rhombohedral Pb<sub>2</sub>SbTaO<sub>6</sub> [R-3, rhombohedral] (under an applied pressure of 6 GPa) was studied in DFT (PBEsol), where its lowest ω<sub>opt</sub>(Γ) (< 0 if imaginary) equals -69.89 cm⁻¹.